Simulation summary

a bilayer of GaSe-type Ga2SeTe (Se-Ga-Ga-Te from the bottom) sliding from AbbA BccB to AbbA CaaC stacking, sites lettered from the bottom, anions in capitals; r²SCAN+rVV10 (remark: not checked against measurements); magnitude of the electrostatic potential step across a lone GaSe-type Ga2SeTe layer on this lattice: 0.357 V; change in the electrostatic potential step (vacuum above minus below): 46.3 mV; switchable 2D polarization (half the magnitude of the change in the vertical dipole per area): 0.205 pC/m; interlayer binding energy (in AbbA BccB stacking): 14.99 meV/Å²; sliding barrier (out of AbbA BccB stacking): 17.99 meV per unit cell; sliding barrier per area (out of AbbA BccB stacking): 1.356 meV/Å²